Calculated properties

At the rev-vdW-DF2 level, ZrCl4 on unpassivated RuAl(110) (molecularly adsorbed at 1.00 per nm²) shows a shortest bond from adsorbate Zr to surface Ru of 2.33 Å.